Calculations on Au substituting for Mg (Au_{Mg}) in MgO (Fm-3m, #225) (charge +2, spin 1/2, about D4h symmetry, nucleus: O with 5 Mg at 2.08 to 2.13 Å and 1 Au at 2.21 Å, 2.21 Å from the atom with the most spin, mean of 2 alike) with r2SCAN on HSE06 geometries (remark: in a test radical the isotropic part was over 25% off the all-electron value) yield an isotropic ¹⁷O HFCC of -87.3 MHz and a ¹⁷O dipolar hyperfine coupling T (A∥ = a_iso + 2T) of -39.1 MHz.

With transition-state theory on PBEsol with r2SCAN+rVV10's prefactor, we obtain for one Ir adatom at the triangular-microfaceted B step of the Os(0001) surface (remark: the same calculation in r2SCAN+rVV10 missed its lab check on barriers) a k_hop,down per path (T = 25 °C) of 1.7e+07 s⁻¹, a k_hop,down per path (T = 100 °C) of 1.6e+08 s⁻¹, a k_hop,down per path (T = 250 °C) of 2.1e+09 s⁻¹ and a k_hop,down per path (T = 400 °C) of 8.8e+09 s⁻¹.

With HSE06 on r2SCAN geometries, we obtain for vacancy-mediated migration of Si in IrO2 (P4_2/mnm, #136) (replacing iridium, with an iridium-site vacancy as its partner) (remark: not checked against measurements; a hybrid on so coarse a k-mesh is unreliable in a metal; activation energies built on it missed their lab check) a barrier to long-range 3D migration of 4.77 eV.

With CCSD(T)//ωB97X-D3(BJ), we obtain for the gas-phase proton-transfer reaction Al(CH3)(NH2)2 + NH3 → Al(NH2)3 + CH4 a 298 K reaction enthalpy of -83.7 kJ/mol.

With HISS, we obtain for the Se vacancy (V_{Se}) in zinc-blende ZnSe (spin magnetic moments of 1 and 0 μB in charge states +1 and 0, respectively) (remark: one charge is never the lowest (negative U); one vibration describes it poorly; such barriers missed their lab check, and real ones can be far lower) a classical barrier to electron trapping by the defect in charge state +1, from configuration-coordinate curves of 0.03 eV, a Marcus activation energy for electron capture by the defect in charge state +1 of 0.00 eV, a classical hole capture barrier at charge 0 from the configuration coordinate diagram of 0.00 eV and a nonradiative hole capture barrier in the Marcus approximation, charge state 0 before capture of 0.00 eV.

With r2SCAN+rVV10 on r2SCAN geometries, we obtain for the recoil ejection of MoCl2 from the surface of initially clean Mo(110) surface with Cl at a coverage of 4.8 × 10¹⁴ cm⁻² (kick along the outward normal to the group MoCl2 as a whole with ligands that it shared with its neighbours, which has 10 Mo-Mo and 4 Cl-Mo bonds to the surface and whose Mo lies 1.82 Å below the highest atom, 0.84 nm² cell at 0 K) (remark: the same calculation in r2SCAN missed its lab check on differences between elements' cohesive energies) a single-point removal energy of neutral MoCl2 with no geometry optimization of 10.91 eV.

With LDA, we obtain for the molybdenum-containing Σ = 3 (112)[1-10] symmetrical tilt boundary in face-centred cubic Cu (solute in place of Cu, solute density per area 1.6 nm⁻²) (remark: the functionals differ on the solute's moment) a magnetic moment of the Mo impurity of 0.00 Bohr magnetons.

Calculations on a Ni atom (in HNiS; bonded to S, and to 2 O of the surface) of the adsorbed product of the step O-Ni(C5H5)* + H2S → O-Ni(SH)* + CpH (earlier: NiCp2 binds at O-H and loses Cp as CpH) on SiO2(101) (α-cristobalite, single SiOH: 4.9 nm⁻²) (adsorbate coverage of 0.61 per nm²) with r2SCAN on r2SCAN+rVV10 geometries (remark: the product may have lower forms; less sure, as electrons probably drifted into a level that the hole pulls down) yield a Bader charge on core-ionised Ni, counting the hole's positive charge of 0.91 e, a spin magnetic moment localised on the nickel site with the core-level vacancy present of 0.42 Bohr magnetons and an extra electrons in the adsorbate's Bader volumes with the core hole relative to the ground state (overestimate of charge transfer) of 0.57.

Calculations on Ru substituting for Al (Ru_{Al}) in corundum (Al2O3) (defect charge of -1) with r2SCAN + T-matrix (remark: not checked against measurements; the defect's scattering is probably a little low; a charged defect's resonance can depend on the cell's size) yield a f_res,min from the phonon scattering phase shifts, sharp or broad resonance of 6.1 THz.

Calculations on Si-Ge bond breaking by HF(aq) plus H3O⁺(aq) in SiGe modeled as a SiH2(GeH3)-GeH3 cluster (associative route in 1 M pre-associated etchant with 3 extra explicit solvent waters) with LC-ωPBE-D3(BJ)/SMD//B3LYP-D4 (remark: this method missed its lab check; in ωB97M-V/SMD it lies below a neighboring minimum, so is no barrier from that side) yield a Gibbs free energy of TS3 (2 H transfers) relative to the separated reactants at 25 °C of 137.0 kJ/mol.

Calculations on wurtzite CdSe (P6₃mc) with an Cl-for-Se substitution of 6.25%, 1.1×10²¹ per cm³ (non-SOC calculation, ordered array of charge-neutral dopants, undoped r2SCAN+rVV10 cell parameters) with HSE06 on r2SCAN geometries (remark: not checked against measurements) yield a Fermi level relative to the conduction band minimum of the undoped host at the same electron concentration with a jellium background of 1.591 eV.

Calculations on a Ga atom (bonded to 4 O and 1 H; to 4 O without the defect; 1.92 Å from the defect) at interstitial H (charge -1; as H on metal; nearest metals Zn at 1.6 Å, Ga at 1.9 Å, Ga at 2.7 Å, Zn at 2.7 Å and Zn at 3.6 Å) in amorphous InGaZnO_x (In/Ga/Zn molar ratio 1/3/2) with LAK on r2SCAN geometries (remark: such values missed their lab check; a learned potential made the glass; usually not the lowest form at this charge) yield a ⁷¹Ga NMR quadrupolar coupling parameter C_Q of -27.7 MHz.